With ωB97X-D3(BJ), we obtain for the product complex of the gas-phase ligand exchange CrO2Cl2 + AlI3 → CrO2ClI + AlClI2 (singlet) an Al–Cl distance (bond formed in the reaction) of 2.09 Å and a Mayer bond order (MBO) of the Al–Cl bond created during the reaction of 1.21. With LDA on r2SCAN+rVV10 geometries, we obtain for N(O) substitutional point defect at the 180° domain wall with (010) wall plane in FE orthorhombic Pca2_1 ZrO2 (with the tetragonal pattern kept and the polar layers in register, charge -1, defect at (0.25, 0.25, 0.25) of the non-polar parent's cell, 4-fold O site, one defect per 54 Å² of wall, wall moving with oxygen staying in its cation tetrahedron) (remark: not checked against measurements; uncorrected for its images' field, which can attract the wall; may be far too low, as this method favours a form midway through the step) an Ea for the wall step through the defect, easier direction of 0.344 eV and an Eb (wall step through the defect, harder direction) of 0.345 eV. Calculations on the reaction AlH(CH3)2* → Al(CH3)2* + H* on Al-terminated RuAl(100) precovered with 22.3 Ru per nm² (1.07 nm² cell) with rev-vdW-DF2 (remark: this method missed its lab check on clean surfaces' barriers; the layer has a lower arrangement that the search missed; the program warned about an electronic state; the layer is metastable; the top lies below the separated reactants or products) yield a transition-state level on the energy profile, with the gas-phase reactant as zero of -4.27 eV and a transition-state destabilisation relative to the clean surface, both energies referenced to the gas (positive = less stable) of -3.36 eV. Calculations on a C atom (bonded to H, 2 C and Mg; C-C 1.37 to 1.45 Å, C-Mg 2.52 Å; one of 2 alike) of intact adsorbed MgCp2 on bare Ge(100), with buckled dimers (p(2×2)) (coverage 0.78 per nm²) with HSE06 ΔSCF on r2SCAN+rVV10 geometries (remark: not checked against measurements; partly dissociated, with a bond stretched by over 18%; less sure, as electrons probably drifted into a level that the hole pulls down) yield a C 1s binding energy shift relative to C bonded to H, 2 C and Mg in gas-phase MgCp2 of -0.79 eV. With DFT-r2SCAN, we obtain for a defect pair of O-site N and the O vacancy in beta-gallium oxide [No. 12] (on the O site with 4 Ga neighbours at a mean 2.01 Å and the O site with 3 Ga neighbours at a mean 1.87 Å, net spin 1 μB at charge 0 and 0 μB at charge -1, in a metastable form at charge 0) (remark: one charge is never the lowest (negative U); such barriers missed their lab check, and real ones can be far lower) a classical electron trapping barrier from configuration-coordinate potential energy curves, defect charge 0 before capture of 0.02 eV and an electron capture barrier from Marcus theory (initial charge state 0) of 0.04 eV. With r2SCAN ΔSCF on r2SCAN+rVV10 geometries, we obtain for a surface Ir atom (bonded to 9 Ir, and to 2 C of the adsorbate; 0.3 Å above the adsorbate-free surface's top heavy atom; one of 2 alike) beside the adsorbed product of the step C5H5* → C5H4* + H* (earlier: Cp is adsorbed alone) on clean Ir(111) surface (coverage 0.98 per nm²) (remark: its lab check passed, but had no case like this; the product may have lower forms) an Ir 4f7/2 core-level binding energy (CLBE, Fermi-level reference, aligned to one measured peak) of 60.43 eV, an Ir 4f7/2 BE shift from the substrate signal of -0.37 eV, an Ir 4f7/2 initial-state shift vs. the substrate line of -0.49 eV and a final-state term of ΔEB(Ir 4f7/2) relative to the substrate peak of 0.12 eV. Calculations on O-site Si in cubic lanthanum oxide [No. 206] with DD-RSH-CAM (remark: this charge state isn't settled) yield a distance between Si and its nearest neighbor O in the 0 charge state of 1.79 Å, a distance of the Si atom from the lattice site, charge 0 of 1.76 Å, a distance between Si and its nearest neighbor La in the -2 charge state of 2.72 Å and a distance of the Si atom from the lattice site, charge -2 of 1.03 Å. With HSE06 on r2SCAN geometries, we obtain for interstitial Ni at the P core of the 30° Shockley partial in InP [F-43m] (Burgers vector 1/6⟨112⟩, line along ⟨110⟩, glide plane (111), core structure: glide set, with its core atoms paired along the line, one defect per 16.7 Å of line) (remark: the same calculation in r2SCAN missed its lab check in Si) an Eb to the dislocation (q = 0, Eb > 0 attractive) of 0.73 eV. Calculations on InSb (space group F-43m) doped with 9.0×10²⁰ cm⁻³ Te occupying 6.25% of the Sb sublattice (periodic array of neutral dopants, at the undoped r2SCAN+rVV10 lattice, no spin-orbit coupling) with TASK on r2SCAN geometries (remark: not checked against measurements; the sampled k-points may miss some valleys) yield a height of the Fermi level above the conduction band bottom in the undoped crystal with the same free-electron density and a uniform neutralising background of 1.116 eV. Calculations on a C atom (in C2H2; bonded to H and C, and to 3 Ta of the surface; one of 2 alike) of reacted C2H4 (split into C2H2 (on Ta) and 2 × H (on Ta)) on clean Ta(110) surface (coverage 0.81 per nm²) with RPBE ΔSCF on r2SCAN+rVV10 geometries (remark: not checked against measurements; other products may be lower) yield a work-function-corrected C 1s BE shift (adsorbate-free surface Φ added) relative to C bonded to 2 H and C in gas-phase C2H4 of -2.65 eV. Calculations on gaseous Ru(OMe)2 (name: dimethoxoruthenium) with G0W0@ωB97X-D3(BJ)//ωB97X-D3(BJ) (remark: not checked against measurements) yield an ionization energy of occupied level 13, counted from the highest, degenerate levels grouped of 12.5 eV, an ionization energy of occupied level 14, counted from the highest, degenerate levels grouped of 14.3 eV, an ionization energy of occupied level 15, counted from the highest, degenerate levels grouped of 14.8 eV, an ionization energy of occupied level 16, counted from the highest, degenerate levels grouped of 15.1 eV, an ionization energy of occupied level 17, counted from the highest, degenerate levels grouped of 15.2 eV and an ionization energy of occupied level 18, counted from the highest, degenerate levels grouped of 15.4 eV. With HSE06//r2SCAN+rVV10, we obtain for pristine GaN(10-10) after adsorption of 2.0 HBr/nm² (0.99 nm² cell) an E_HOMO of the slab's top half (vs. vacuum level) of -7.17 eV and a LUMO level of the upper half of the slab relative to vacuum of -4.18 eV. Calculations on CpRu(CO)2(C2H5)(ads) → CpRu(CO)2(CHCH3)(ads) + H(ads) on Ru(0001) at a C2H5 precoverage of 3.1 nm⁻² (1.59 nm² cell) with RPBE//rev-vdW-DF2 (remark: the barrier may be too high, as the path starts above the reactants' lowest state; any barrier to entering the layer is left out) yield a transition-state level on the energy profile, with the gas-phase reactant as zero of 1.06 eV. With DFT-HSE06, we obtain for a defect pair of In-site Hf and interstitial F in bixbyite indium oxide [No. 206] (charge +1, spin 1/2, on the In site with 6 O at a mean 2.19 Å, about C1 symmetry, nucleus: In with 6 O at 2.11 to 2.34 Å, 2.34 Å from the atom with the most spin) (remark: a lower, rearranged state exists) a Voronoi atomic spin population ρ of -0.003 electrons, a site-projected net spin of s character (PAW sphere) of -0.002 electrons and a Np↑ − Np↓ in the atom's PAW sphere of -0.003 electrons. Calculations on Mg on Hf's site next to Zr on Hf's site in monoclinic HfO2 [P21/c] (charge -1, spin 1/2, about C1 symmetry, nucleus: O with 3 Hf at 2.04 to 2.18 Å, 2.71 Å from the atom with the most spin) with DFT-HSE06 (remark: this charge is never the stable one; the sign means little, as η is near 1) yield a ¹⁷O quadrupole coupling constant of 1.33 MHz and an EFG asymmetry parameter η of 0.90. Calculations on acid hydrolysis of the Si–N bond in the silicon nitride cluster model SiF3-N(SiH3)2 by H3O⁺ in aqueous solution (6 further explicit waters, etchant at 1 mol/L, associative path) with ωB97M-V/SMD//B3LYP-D4 (remark: this method missed its lab check; probably too high, as the hydronium must stay beside the bond; ωB97M-V's Si-N barriers are far below those from measured etch rates) yield a gas-phase electronic term ΔE‡_gas of the Gibbs energy of activation at 25 °C of -14.8 kJ mol⁻¹, a solvation contribution to the Gibbs free energy of activation (implicit solvent, 25 °C) of -9.0 kJ mol⁻¹, a ΔZPE‡ at 25 °C of 7.5 kJ mol⁻¹, a thermal enthalpy contribution to ΔG‡ at 25 °C of 0.0 kJ mol⁻¹ and an entropy term (-TΔS) of the free energy barrier at 25 °C of 54.3 kJ mol⁻¹. With DFT-HSE06, we obtain for amorphous indium gallium zinc oxide (In:Ga:Zn = 2:1:1 in atomic ratio) with interstitial oxygen (at a site where it rests at charge 0 as a peroxide ion, with O bonded to Ga at 2.05 Å, In at 2.49 Å, In at 2.60 Å, and O bonded to In at 2.15 Å, In at 2.21 Å) (remark: a learned potential made the glass; not checked against measurements, and a related check on crystals missed; a single hole may be bound too weakly; one site in one model; includes a lasting rearrangement of the glass; a lower form of another sort isn't counted) a correlation energy U of -1.48 eV. With DD-r2SCAN, we obtain for Zr on Si's site next to interstitial O in alpha-quartz SiO2 [P3221] (net spin 0 μB at charge 0 and 1 μB at charge -1) a (0/1-) acceptor level above the valence band of 5.29 eV and a (0/1-) acceptor level below the conduction band of 5.29 eV. With DFT (LDA), we obtain for oxygen-deficient ferroelectric o-phase ZrO2 (Pca2_1), uncompensated, O-site vacancy fraction 3.12% ((001) film at -2% biaxial strain, Zr32O62 cell, uniform polarization reversal through the tetragonal structure) (remark: the same calculation in r2SCAN+rVV10 missed its lab check; real films switch at far lower fields) an ideal coercive field from the steepest point of the switching energy profile, forward of 11.0 MV/cm and an intrinsic coercive field from max. dE/dP along the path, backward switching of 11.6 MV/cm. Calculations on the dissociation of adsorbed SiH2Cl2 into adsorbed SiHCl2 and H on the Si-terminated C54-TiSi2(111) surface precovered with 4.4 CH3CH(CH3)O/nm² (1.36 nm² cell) with optB88-vdW//rev-vdW-DF2 (remark: not checked against measurements; the surface itself rearranges; the layer rearranges into a lower form than its reference; an adsorbed state may be short-lived; the layer rearranges into a higher form than its reference, and a lower one may exist; the layer has a lower arrangement that the search missed; the search may have missed a lower arrangement of the layer) yield an energy of reaction with all species adsorbed separately of 0.43 eV. With DFT-HSE06, we obtain for Al on Si's site next to a vacancy of C in 3C-SiC [F-43m] (3C polytype, charge 0, spin 1/2, about Cs symmetry, nucleus: Si with 4 C at 1.87 to 1.89 Å, 3.02 Å from the atom with the most spin, mean of 2 alike) a Voronoi atomic spin population ρ of 0.017 electrons, a site-projected net spin of s character (PAW sphere) of 0.003 electrons, a Np↑ − Np↓ in the atom's PAW sphere of 0.005 electrons and a d-orbital spin population in the atom's PAW sphere of 0.004 electrons. With r2SCAN+rVV10, we obtain for a wurtzite-type Zn0.67Mg0.33O(0001) capacitor with Al-terminated RuAl(001) electrodes at zero bias (8 cation planes thick, ordered alloy with zigzag chains of the rarer cation, CsCl-type RuAl strained to fit the film, abrupt single-domain model) (remark: not checked against measurements; the electrode is strained by up to 5.9%; sensitive to the k-mesh; carriers spilled into the film in r2SCAN+rVV10, so barriers and fields reflect a pinned band edge, not the interface) an electric displacement at the centre of the film of 81.2 μC cm⁻². Calculations on interfacial F in the Ir(111)/N-TaN(0001) coincidence interface (N-terminated TaN, WC structure type) (one solute atom per 1.02 nm², matched at 16:13 surface cells, rotated by 13.9°, TaN strained by 2.7% and 2.7%) with DFT-r2SCAN (remark: not checked against measurements; an idealized interface, with no sites tried inside the TaN; the fracture surfaces are metastable; the host has moments that may be an artifact) yield a free-surface segregation energy in iridium, solute on the Ir fracture surface, referenced to a bulk substitutional site (negative if bound) of -4.42 eV. Calculations on a C atom (in C4H10AlO; bonded to 3 H and C; one of 2 alike) of the adsorbed product of the step AlMe2(OiPr) → AlMe(OiPr)* + Me* on pristine (0001) facet of β-phase Si3N4 (coverage 0.67 per nm²) with PBEsol ΔSCF on r2SCAN+rVV10 geometries (remark: its lab check passed, but had no case like this; the surface is metastable, as it has a lower form; the product may have lower forms) yield a C 1s BE (vs. E_vac of the adsorbate-free surface, one-point calibration to experiment) of 290.62 eV.